Simulation summary

compound  space group  system  theory  remark  result
HgTeO3 (mercuric tellurite)  No. 2  electrons as charge carriers  HSE06 + spin-orbit coupling  -  S (900 K, doping 1e+18 cm⁻³) -708 μV K⁻¹; S (900 K, doping 1e+19 cm⁻³) -510 μV K⁻¹; S (900 K, doping 1e+20 cm⁻³) -314 μV K⁻¹; S (900 K, doping 1e+21 cm⁻³) -128 μV K⁻¹
MgZnPtO4  No. 74  hole transport  r2SCAN + spin-orbit coupling  -  S (900 K, doping 1e+18 cm⁻³) 723 μV K⁻¹; S (900 K, doping 1e+19 cm⁻³) 528 μV K⁻¹; S (900 K, doping 1e+20 cm⁻³) 331 μV K⁻¹; S (900 K, doping 1e+21 cm⁻³) 148 μV K⁻¹
In3GaO6  Ia-3  holes  r2SCAN + spin-orbit coupling  -  S (900 K, doping 1e+18 cm⁻³) 870 μV K⁻¹; S (900 K, doping 1e+19 cm⁻³) 672 μV K⁻¹; S (900 K, doping 1e+20 cm⁻³) 474 μV K⁻¹; S (900 K, doping 1e+21 cm⁻³) 276 μV K⁻¹
CaGa2SnO6  No. 148  electrons as charge carriers  r2SCAN + spin-orbit coupling  -  S (900 K, doping 1e+18 cm⁻³) -509 μV K⁻¹; S (900 K, doping 1e+19 cm⁻³) -313 μV K⁻¹; S (900 K, doping 1e+20 cm⁻³) -136 μV K⁻¹
CdSnF6  R-3  electrons  r2SCAN + spin-orbit coupling  -  S (900 K, doping 1e+18 cm⁻³) -555 μV K⁻¹; S (900 K, doping 1e+19 cm⁻³) -358 μV K⁻¹; S (900 K, doping 1e+20 cm⁻³) -172 μV K⁻¹
Rb2SeCl6  Fm-3m  electrons  r2SCAN + spin-orbit coupling  -  S (900 K, doping 1e+18 cm⁻³) -677 μV K⁻¹; S (900 K, doping 1e+19 cm⁻³) -479 μV K⁻¹; S (900 K, doping 1e+20 cm⁻³) -283 μV K⁻¹; S (900 K, doping 1e+21 cm⁻³) -102 μV K⁻¹
Ba3Hf2S7  No. 139  electrons as charge carriers  HSE06 + spin-orbit coupling  -  S (900 K, doping 1e+18 cm⁻³) -548 μV K⁻¹; S (900 K, doping 1e+19 cm⁻³) -350 μV K⁻¹; S (900 K, doping 1e+20 cm⁻³) -163 μV K⁻¹
MgZnTe2  P-4m2  holes  HSE06 + spin-orbit coupling  -  S (900 K, doping 1e+18 cm⁻³) 652 μV K⁻¹; S (900 K, doping 1e+19 cm⁻³) 455 μV K⁻¹; S (900 K, doping 1e+20 cm⁻³) 262 μV K⁻¹; S (900 K, doping 1e+21 cm⁻³) 106 μV K⁻¹
PdGa  P213  holes  r2SCAN + spin-orbit coupling  The undoped crystal's own electrons and holes change the coefficient by 10 μV/K or more up to 10²¹ per cm³ at 300 K, up to 10²¹ at 600 K and up to 10²¹ at 900 K, and the second set's often at heavier doping and lower temperature too. Those values hang on the overlap, and on giving electrons and holes the same relaxation time. HSE06 gives these bands no gap  S (900 K, doping 1e+18 cm⁻³) 20 μV K⁻¹; S (900 K, doping 1e+19 cm⁻³) 20 μV K⁻¹; S (900 K, doping 1e+20 cm⁻³) 20 μV K⁻¹; S (900 K, doping 1e+21 cm⁻³) 21 μV K⁻¹
palmierite (lead potassium sulfate)  -  electrons as charge carriers  r2SCAN + spin-orbit coupling  -  S (900 K, doping 1e+18 cm⁻³) -794 μV K⁻¹; S (900 K, doping 1e+19 cm⁻³) -596 μV K⁻¹; S (900 K, doping 1e+20 cm⁻³) -397 μV K⁻¹; S (900 K, doping 1e+21 cm⁻³) -194 μV K⁻¹
SrY2O4 (strontium yttrate)  No. 227  hole transport  r2SCAN + spin-orbit coupling  -  S (900 K, doping 1e+18 cm⁻³) 836 μV K⁻¹; S (900 K, doping 1e+19 cm⁻³) 637 μV K⁻¹; S (900 K, doping 1e+20 cm⁻³) 439 μV K⁻¹; S (900 K, doping 1e+21 cm⁻³) 241 μV K⁻¹
SrAg2V4O12  No. 125  electrons as charge carriers  r2SCAN + spin-orbit coupling  The electrons are so heavy that they may hop rather than move in bands, which the calculation assumes  S (900 K, doping 1e+18 cm⁻³) -836 μV K⁻¹; S (900 K, doping 1e+19 cm⁻³) -638 μV K⁻¹; S (900 K, doping 1e+20 cm⁻³) -439 μV K⁻¹; S (900 K, doping 1e+21 cm⁻³) -240 μV K⁻¹